Calculated properties

With optB88-vdW//rev-vdW-DF2, we obtain for the elementary step CH3C(CH)C(CH)CH3* + O* → CH3C(C)C(CH)CH3* + OH* on Ru(10-11) (remark: the same calculation in rev-vdW-DF2 missed its lab check) a ΔE‡ from the separately adsorbed reactants of 1.26 eV.
With r²SCAN+rVV10//rev-vdW-DF2, we obtain for the reaction Rh(cod)(Cp)* + O* → Rh(cyclo[CCHCHCHCH])(cod)* + OH* on Rh(111) (cod: 1,5-cyclooctadiene) (remark: the same calculation in rev-vdW-DF2 missed its lab check; the slab's lower magnetic state isn't used) a ΔE‡ from the separately adsorbed reactants of 1.23 eV.